| Formula | Space group | Case | Functional | Remark | Result |
|---|---|---|---|---|---|
| CoNi4Si10 | R-3m | -1.5% uniaxial strain along [0001] | MACE-MPA-0 (machine-learned potential) | - | energy relative to the unstrained structure 1.795 meV/atom; uniaxial tensile stress (negative in compression) -2.951 GPa |
| AgCu2Ga | P4/mmm | +3% biaxial strain in the (001) plane, other dimensions held | DFT (r2SCAN) | doubtful | energy relative to the unstrained structure 18.40 meV/atom |
| rhombohedral ordered HgSe0.25Te0.75 | R3m, rhombohedral | (0001) plane strained biaxially by -4.5%, remaining dimensions unchanged | MACE-MPA-0 (machine-learned potential) | - | energy relative to the unstrained structure 42.89 meV/atom; mean biaxial stress (tension positive) -4.686 GPa |
| orthorhombic GeSbSe | Pnna, orthorhombic | under biaxial strain of -1.5% in the (001) plane | PBE+D3(BJ) | - | energy relative to the unstrained structure 2.734 meV/atom; mean biaxial stress (tension positive) -1.010 GPa |